Simulation summary

[GGA-PBEsol] Mn at the Σ5 (310)[001] symmetric tilt grain boundary in fcc Ir, 1.07 solute atoms per nm² (remark: the same calculation in r2SCAN missed its lab check; the functionals disagree on the sign): E_seg at the most stable site (reference: most stable site in bulk Ir, negative = bound) = 0.09 eV